First-principles data

Calculations on the (110) face of orthorhombic RbOH [Cmc2_1] (H termination above O) with r²SCAN yield a filled surface-state level above Ev of 0.16 eV, an E_CBM − ESS (lowest unoccupied surface state) of 0.45 eV and a mean tensile surface stress (τ11 + τ22)/2 of 0.1 N/m.
With r²SCAN, we obtain for the (110) face of orthorhombic InS [Pnnm] (S termination above S and In) a filled surface-state level above Ev of 0.10 eV and a mean tensile surface stress (τ11 + τ22)/2 of -0.3 N/m.
With r²SCAN+U, we obtain for the (10-14) face of rhombohedral CoSn(BO3)2 [R-3] (2 O termination above CoSnB2O2) a filled surface-state level above Ev of 0.49 eV, an E_CBM − ESS (lowest unoccupied surface state) of 0.43 eV and a mean tensile surface stress (τ11 + τ22)/2 of 1.9 N/m.
Calculations on the (100) face of orthorhombic Ti3Sn7O20 [Cmmm] (5 O termination above Ti3Sn7O10) with r²SCAN yield a filled surface-state level above Ev of 0.39 eV, an E_CBM − ESS (lowest unoccupied surface state) of 0.49 eV and a mean tensile surface stress (τ11 + τ22)/2 of 0.8 N/m.
Calculations on the (100) surface of Na2Zn2Si2O7 [Ama2] (ending in half a plane of Na over O) with r²SCAN yield a filled surface-state level above Ev of 0.31 eV and a mean tensile surface stress (τ11 + τ22)/2 of -0.3 N/m.
With r²SCAN, we obtain for the (100) face of orthorhombic BaZn(CN2)2 [Pbca] (Zn termination above N) a filled surface-state level above Ev of 0.16 eV, an E_CBM − ESS (lowest unoccupied surface state) of 0.13 eV and a mean tensile surface stress (τ11 + τ22)/2 of -0.3 N/m.
With r²SCAN, we obtain for the (10-11) surface of PbSb2O6-type SrSb2O6 [P-31m] (ending in O over O and Sb) a filled surface-state level above Ev of 0.77 eV and a mean tensile surface stress (τ11 + τ22)/2 of 0.9 N/m.
Calculations on the (331) surface of vacancy-ordered double perovskite Rb2ZrCl6 [Fm-3m] (ending in 2 Cl (out of RbCl3) over RbCl (out of RbCl3) and Zr) with r²SCAN+rVV10 yield a filled surface-state level above Ev of 0.10 eV and a mean tensile surface stress (τ11 + τ22)/2 of 0.0 N/m.
Calculations on the (111) surface of In4GeS4 [Pa-3] (ending in half a plane of S over 3 S) with r²SCAN yield a filled surface-state level above Ev of 0.72 eV, an E_CBM − ESS (lowest unoccupied surface state) of 0.39 eV and a mean tensile surface stress (τ11 + τ22)/2 of 0.3 N/m.
Calculations on the (103) face of T′-Nd2CuO4 [I4/mmm] (a half layer of O termination above O and Nd) with r²SCAN (remark: 4f levels left out) yield a filled surface-state level above Ev of 0.18 eV and a mean tensile surface stress (τ11 + τ22)/2 of 1.0 N/m.
With r²SCAN+U, we obtain for the (10-1) face of monoclinic Cs2CrH4F10 [P2_1/c] (H termination above F, F and F) a filled surface-state level above Ev of 0.40 eV and a mean tensile surface stress (τ11 + τ22)/2 of 0.0 N/m.
Calculations on the (110) face of rock salt CaTe [Fm-3m] (CaTe termination above CaTe) with r²SCAN+rVV10 yield a filled surface-state level above Ev of 0.30 eV and a mean tensile surface stress (τ11 + τ22)/2 of 0.6 N/m.
Calculations on the (10-14) face of rhombohedral K4Ru(NO2)6 [R-3] (O termination above O, K (out of KN), N (out of KN), O and K) with r²SCAN yield a filled surface-state level above Ev of 0.42 eV and a mean tensile surface stress (τ11 + τ22)/2 of 0.1 N/m.
Calculations on the (110) face of cubic Ca3PI3 [I4_132] (a half layer of Ca2I4 termination above PI3) with r²SCAN+rVV10 yield a filled surface-state level above Ev of 0.22 eV and a mean tensile surface stress (τ11 + τ22)/2 of 0.0 N/m.
Calculations on the (110) face of monoclinic AlCl3 [C2/m] (Cl termination above Cl and Al) with r²SCAN+rVV10 yield a filled surface-state level above Ev of 0.66 eV and a mean tensile surface stress (τ11 + τ22)/2 of -0.3 N/m.
Calculations on the (010) face of monoclinic Ca2B6O11 [P2_1/c] (O termination above Ca, O and BO) with r²SCAN yield a filled surface-state level above Ev of 0.36 eV, an E_CBM − ESS (lowest unoccupied surface state) of 0.48 eV and a mean tensile surface stress (τ11 + τ22)/2 of 0.3 N/m.
With r²SCAN, we obtain for the (11-20) surface of CaSiTeO6 [P312] (ending in O over O and O) a filled surface-state level above Ev of 1.19 eV, an E_CBM − ESS (lowest unoccupied surface state) of 0.91 eV and a mean tensile surface stress (τ11 + τ22)/2 of 1.1 N/m.
With r²SCAN, we obtain for the (11-2) surface of La2Ti2SiO9 [C2/m] (ending in O over O and 2 O) a filled surface-state level above Ev of 0.35 eV and a mean tensile surface stress (τ11 + τ22)/2 of 1.7 N/m.
Calculations on the (100) face of orthorhombic TiSn7O16 [Immm] (4 O termination above TiSn7O8) with r²SCAN yield a filled surface-state level above Ev of 0.57 eV, an E_CBM − ESS (lowest unoccupied surface state) of 0.32 eV and a mean tensile surface stress (τ11 + τ22)/2 of 0.7 N/m.
With r²SCAN+U, we obtain for the (111) face of monoclinic BaCaCrF7 [P2/c] (4 F termination above 3 F) a filled surface-state level above Ev of 0.59 eV, an E_CBM − ESS (lowest unoccupied surface state) of 1.33 eV and a mean tensile surface stress (τ11 + τ22)/2 of 0.9 N/m.
Calculations on the (010) face of orthorhombic Mn3(BO3)2 [Pnnm] (O termination above B, 2 O and 3 Mn) with r²SCAN+U yield a filled surface-state level above Ev of 0.85 eV, an E_CBM − ESS (lowest unoccupied surface state) of 0.47 eV and a mean tensile surface stress (τ11 + τ22)/2 of 0.7 N/m.
With r²SCAN, we obtain for the (110) face of monoclinic Rb2ZrMo3O12 [C2/c] (O (out of RbMoO) termination above 2 O, RbMo (out of RbMoO) and RbO) a filled surface-state level above Ev of 0.12 eV and a mean tensile surface stress (τ11 + τ22)/2 of 0.0 N/m.
With r²SCAN, we obtain for the (110) surface of MgCrO4 [C2/m] (ending in half a plane of O over half a plane of O and Cr) a filled surface-state level above Ev of 0.19 eV and a mean tensile surface stress (τ11 + τ22)/2 of 1.5 N/m.
Calculations on the (221) face of orthorhombic Sr3ZnO4 [Cmmm] (O termination above 2 Sr and, on the other side, O termination above SrZn) with r²SCAN yield a filled surface-state level above Ev of 0.29 eV and an azimuthally averaged mean surface stress (tensile > 0) of -0.6 N/m.
Calculations on the (0001) face of trigonal CaCrTeO6 [P-31c] (a half layer of Ca termination above 3 O) with r²SCAN yield a filled surface-state level above Ev of 0.30 eV and a mean tensile surface stress (τ11 + τ22)/2 of -1.6 N/m.
Calculations on the (11-20) face of hexagonal SrTiSi3O9 [P-6c2] (O termination above a half layer of Si2O6, Si and 2 O) with r²SCAN yield a filled surface-state level above Ev of 2.28 eV, an E_CBM − ESS (lowest unoccupied surface state) of 0.10 eV and a mean tensile surface stress (τ11 + τ22)/2 of 1.2 N/m.
Calculations on the (001) surface of CsTi2Cl7 [P21/m] (ending in CsCl3 over Ti2Cl) with r²SCAN+U+rVV10 yield a filled surface-state level above Ev of 0.14 eV and a mean tensile surface stress (τ11 + τ22)/2 of 0.1 N/m.
With r²SCAN+rVV10, we obtain for the (10-10) face of trigonal Ba4Cr2US9 [P321] (S termination above a half layer of S and Ba) a filled surface-state level above Ev of 0.16 eV and a mean tensile surface stress (τ11 + τ22)/2 of 0.1 N/m.
Calculations on the (011) face of orthorhombic SrYAgTe3 [Cmcm] (Ag termination above Te) with r²SCAN+rVV10 yield a filled surface-state level above Ev of 0.31 eV and a mean tensile surface stress (τ11 + τ22)/2 of 0.7 N/m.
Calculations on the (100) face of tetragonal Ta2VO6 [P4_2/mnm] (2 O termination above O) with r²SCAN+U yield a filled surface-state level above Ev of 0.21 eV and a mean tensile surface stress (τ11 + τ22)/2 of -0.2 N/m.
Calculations on the (100) face of orthorhombic Ba2YInSe5 [Cmc2_1] (a half layer of Ba2YInSe5 termination above Ba2YInSe5) with r²SCAN+rVV10 yield a filled surface-state level above Ev of 0.27 eV and a mean tensile surface stress (τ11 + τ22)/2 of 0.3 N/m.
With r²SCAN, we obtain for the (102) face of tetragonal BiCuOSe [P4/nmm] (CuO termination above Se) a filled surface-state level above Ev of 0.40 eV and a mean tensile surface stress (τ11 + τ22)/2 of 0.4 N/m.